DFT results

1. copper in Fm-3m, cubic, Co_Cu-B_i pair, 108 atoms in the defect-free supercell: RPBE on rescaled r²SCAN geometries (remark: not checked against measurements; the lone B has another site of nearly the same energy; the functionals find different magnetic states; only an order of magnitude, with no vibrational entropy) base-10 logarithm of the mass-action constant for pair formation at 100 °C (dilute solution, concentrations per host atom) 10.0, base-10 logarithm of the mass-action constant for pair formation at 400 °C (dilute solution, concentrations per host atom) 5.9
2. ruthenium in P6_3/mmc, hexagonal, substitutional Si-Si pair on Ru sites, 96 atoms in the defect-free supercell: DFT-r2SCAN (remark: not checked against measurements; the interaction reaches far, so further shells and periodic images may matter; only an order of magnitude, with no vibrational entropy) base-10 logarithm of the mass-action constant for pair formation at 100 °C (dilute solution, concentrations per host atom) 2.1, base-10 logarithm of the mass-action constant for pair formation at 400 °C (dilute solution, concentrations per host atom) 1.6